Simulation summary

According to HISS, an O vacancy near the interface of orthorhombic Hf0.5Zr0.5O2(100) on amorphous SiO2 (0.6 Å from interface 1 in a-SiO2, coordinated by 1 Hf and 1 Si) (remark: one site in one model; includes a wider rearrangement of the stack; not converged with the cell's size; the same calculation in HSE06 missed its lab check) has a transition level above valence band of orthorhombic Hf0.5Zr0.5O2 (+2/0) of 4.89 eV.